First-principles data

Task: estimate the constrained RPA (on PBEsol's bands without spin) result for Cu(IO3)2 (P21/m, No. 11).
Answer: energy cost of moving an electron between two ions divided by the hopping broadening of its orbitals 9.43, correlation strength U/W of the frontier d bands from constrained RPA 5.92 and on-site Coulomb repulsion U in the frontier d bands from constrained RPA 1.8 eV